Calculated properties

With learned potential, on a structure that it relaxed and DFT didn't, we obtain for a (101)-oriented surface of Ca₈Mg₂NiPt intermetallic (#44) a hydrogen adsorption energy predicted by a machine-learning interatomic potential on a structure optimised by the potential rather than by DFT of -0.69 eV.